* Al$_2$C$_3$Ti$_5$ MAX phase, Se at an interstitial site ($\mathrm{Se_{i}}$): r2SCAN meta-GGA (remark: with one Al atom pushed out of its site) ΔV$_{rel}$(Se_i) 7.4 Å³
* platinum zinc antimonide Pt$_9$Zn$_2$Sb (space group P4/mmm, #123), Se at an interstitial site ($\mathrm{Se_{i}}$): r2SCAN meta-GGA ΔV$_{rel}$(Se_i) 27.3 Å³, M$_{tot}$(host cell + one Se atom) − M$_{tot}$(host cell) 0.00 μ_B
* rock-salt indium monoarsenide, Se at an interstitial site ($\mathrm{Se_{i}}$): r2SCAN meta-GGA (remark: with one As atom pushed out of its site) ΔV$_{rel}$(Se_i) 41.8 Å³
* orthorhombic B$_3$Ni$_4$, Se at an interstitial site ($\mathrm{Se_{i}}$): r2SCAN meta-GGA (remark: with one B atom pushed out of its site) ΔV$_{rel}$(Se_i) 20.7 Å³
* aluminum ruthenium oxide AlRuO$_4$ (space group P2$_1$/c, #14), Se at an interstitial site ($\mathrm{Se_{i}}$): r2SCAN meta-GGA (remark: with one Al atom pushed out of its site) ΔV$_{rel}$(Se_i) 12.7 Å³
* yttrium zirconium nitride Y$_5$Zr$_3$N$_8$ (space group R-3m, #166), Se at an interstitial site ($\mathrm{Se_{i}}$): r2SCAN meta-GGA (remark: with one N atom pushed out of its site) ΔV$_{rel}$(Se_i) 32.3 Å³